β-gallium(III) oxide, C replacing O (C_O), threefold (two tetrahedral Ga neighbors) O site, charge +4, C relaxed off the site, like an interstitial beside a vacancy | r2SCAN | off-centre shift of carbon relative to the lattice site 1.54 angstrom